Ca6GaSiN2 (space group P4/mmm, #123)
functional: r2SCAN meta-GGA
largest atomic magnetic moment: 0.73 Bohr magnetons
magnetisation μ_0M: 0.00 T
magnitude of the spin polarisation P at the Fermi energy: 0.0 %
energy advantage of parallel spin alignment over the best alternative arrangement: -77.7 meV per magnetic atom